formula, case, theory, net spin moment of the cell [μB], largest spin moment on one atom [μB]
zircon-type VBiO4, "substitutional platinum impurity at the vanadium site (Pt_V), 1 in 6", TM, 1, 0.374